crystal & space group & case & experimental value & functional & cohesive energy [eV per atom] \\
\hline
rock-salt barium monotelluride & Fm-3m & - & cohesive energy = 3.66 eV per atom (heats of formation) & r2SCAN+rVV10 & 4.48 \\
LuCd4O(BO3)3 & Cm & - & - & DFT-r2SCAN & 5.30 \\
NaCrSi2O6 & C2/c & - & - & DFT-r2SCAN & 5.85 \\
cadmium dichloride & R-3m & on the r2SCAN+rVV10 structure & cohesive energy = 2.57 eV per atom (heats of formation) & AFQMC & 2.61 \\